Compound	Space group	Theory	Result
monoclinic MnP₂S₆	C2/c	r2SCAN shifted to the HSE06 gap	long-wavelength refractive index 2.39; high-frequency dielectric constant ε∞ 5.71; refractive index at 589 nm 2.53; optical birefringence (λ → ∞) 0.117; birefringence at a wavelength of 589 nm 0.131; Abbe value 12
orthorhombic Sn₄AuK₃	Pmmn	r2SCAN shifted to the HSE06 gap	long-wavelength refractive index 3.65; high-frequency dielectric constant ε∞ 13.3; refractive index at 589 nm 3.23; optical birefringence (λ → ∞) 1.245; birefringence at a wavelength of 589 nm 0.700; photon energy at which the direct absorption coefficient reaches 1 μm⁻¹ 0.89 eV
monoclinic ErNaP₄O₁₂	P2₁/c	r2SCAN shifted to the HSE06 gap	long-wavelength refractive index 1.60; high-frequency dielectric constant ε∞ 2.56; refractive index at 589 nm 1.61; optical birefringence (λ → ∞) 0.029; birefringence at a wavelength of 589 nm 0.030; Abbe value 81
rhombohedral SrNa₂GeS₄	R3c	r2SCAN shifted to the HSE06 gap	long-wavelength refractive index 2.07; high-frequency dielectric constant ε∞ 4.29; refractive index at 589 nm 2.14; optical birefringence (λ → ∞) 0.031; birefringence at a wavelength of 589 nm 0.035; Abbe value 20
C11H19N3O6	P-1	r2SCAN+rVV10 shifted to the HSE06 gap	long-wavelength refractive index 1.65; high-frequency dielectric constant ε∞ 2.73; refractive index at 589 nm 1.68; optical birefringence (λ → ∞) 0.225; birefringence at a wavelength of 589 nm 0.252; Abbe value 35
orthorhombic TiBa₃As₄	Pnma	r2SCAN+rVV10 shifted to the HSE06 gap	long-wavelength refractive index 3.26; high-frequency dielectric constant ε∞ 10.7; refractive index at 589 nm 3.80; optical birefringence (λ → ∞) 0.180; birefringence at a wavelength of 589 nm 0.204; photon energy at which the direct absorption coefficient reaches 1 μm⁻¹ 1.16 eV
tetragonal CoRb₂H₅	P4/mmm	r2SCAN shifted to the HSE06 gap	long-wavelength refractive index 1.69; high-frequency dielectric constant ε∞ 2.86; refractive index at 589 nm 1.73; optical birefringence (λ → ∞) 0.051; birefringence at a wavelength of 589 nm 0.064; Abbe value 25
orthorhombic ScAgF₅	Immm	r2SCAN shifted to the HSE06 gap	long-wavelength refractive index 1.60; high-frequency dielectric constant ε∞ 2.57; refractive index at 589 nm 1.66; optical birefringence (λ → ∞) 0.176; birefringence at a wavelength of 589 nm 0.243; Abbe value 9.7